Simulation summary

When hexagonal WMo3S8 (P-6m2) is calculated with GFN1-xTB (tight binding) (remark: doubtful: it relaxed to a cell whose proportions differ from the given one's by over 8%), the elastic constant C13 is 12.14 GPa, the elastic constant C33 is 82.51 GPa, the elastic constant C44 is 7.84 GPa and the Poisson's ratio (Hill average) is 0.291.

We ran BLYP on CoRu (P63/mmc) and found that its elastic constant C13 is 130.4 GPa, its elastic constant C33 is 390.0 GPa, its elastic constant C44 is 95.74 GPa, its largest spin moment on one atom is 1.327 μB, its Poisson's ratio (Hill average) is 0.294 and its longitudinal speed of sound in a polycrystal is 5.976 km/s.

When tetragonal Al2NiRu (P4/mmm) is calculated with WC, the elastic constant C13 is 132.6 GPa, the elastic constant C33 is 340.1 GPa and the elastic constant C44 is 122.4 GPa.

When hexagonal Sr2RbAsBr2 (P-6m2) is calculated with DFT (r2SCAN), the elastic constant C13 is 11.18 GPa, the elastic constant C33 is 50.15 GPa, the elastic constant C44 is 13.01 GPa, the Poisson's ratio (Hill average) is 0.263, the longitudinal speed of sound in a polycrystal is 3.371 km/s and the transverse speed of sound in a polycrystal is 1.911 km/s.

We ran PBE+D3(BJ) on rhombohedral Al2TeSe (R3m) and found that its elastic constant C13 is 10.77 GPa, its elastic constant C33 is 33.60 GPa, its elastic constant C44 is 9.31 GPa and its Poisson's ratio (Hill average) is 0.247.

We ran optB88-vdW on 1T-TiSSe and found that its elastic constant C13 is 12.75 GPa, its elastic constant C33 is 41.99 GPa, its elastic constant C44 is 12.12 GPa and its Poisson's ratio (Hill average) is 0.235.

We ran PBE+D3(BJ) on beta-InSe and found that its elastic constant C13 is 12.02 GPa, its elastic constant C33 is 36.97 GPa and its elastic constant C44 is 8.53 GPa.

We ran DFT (LDA) on tetragonal TaNbC2 (P4/mmm) and found that its elastic constant C13 is 110.1 GPa, its elastic constant C33 is 849.8 GPa, its elastic constant C44 is 200.3 GPa, its Poisson's ratio (Hill average) is 0.208, its longitudinal speed of sound in a polycrystal is 7.768 km/s and its transverse speed of sound in a polycrystal is 4.716 km/s.

We ran DFT (PBE) on tetragonal TaGe (I41md) and found that its elastic constant C13 is 119.2 GPa, its elastic constant C33 is 201.8 GPa, its elastic constant C44 is 34.39 GPa and its Poisson's ratio (Hill average) is 0.378.

When rhombohedral ZrHf (R-3m) is calculated with DFT (PBE), the elastic constant C13 is 57.68 GPa, the elastic constant C33 is 173.4 GPa, the elastic constant C44 is 33.33 GPa, the Poisson's ratio (Hill average) is 0.323, the longitudinal speed of sound in a polycrystal is 3.892 km/s and the transverse speed of sound in a polycrystal is 1.990 km/s.

We ran DFT (LDA) on trigonal Al3GaY2N6 (P3m1) and found that its elastic constant C13 is 101.2 GPa, its elastic constant C33 is 489.1 GPa, its elastic constant C44 is 109.7 GPa, its Poisson's ratio (Hill average) is 0.278, its longitudinal speed of sound in a polycrystal is 8.184 km/s and its transverse speed of sound in a polycrystal is 4.535 km/s.

We ran DFT (LDA) on trigonal MgHgS2 (P3m1) and found that its elastic constant C13 is 52.94 GPa, its elastic constant C33 is 84.74 GPa and its elastic constant C44 is 9.54 GPa.

When tetragonal TaTiC2 (P4/mmm) is calculated with DFT (PBE), the elastic constant C13 is 110.3 GPa, the elastic constant C33 is 666.8 GPa and the elastic constant C44 is 191.3 GPa.

We ran DFT (PBEsol) on trigonal RbCsI2 (P-3m1) and found that its elastic constant C13 is 7.85 GPa, its elastic constant C33 is 19.26 GPa and its elastic constant C44 is 7.64 GPa.

We ran DFT (PBE) on tetragonal Al3Sb2As (I-4m2) and found that its elastic constant C13 is 39.51 GPa, its elastic constant C33 is 82.13 GPa and its elastic constant C44 is 39.68 GPa.

When tetragonal Al2GaYN4 (P-42m) is calculated with DFT (PBEsol), the elastic constant C13 is 140.1 GPa, the elastic constant C33 is 221.7 GPa and the elastic constant C44 is 74.55 GPa.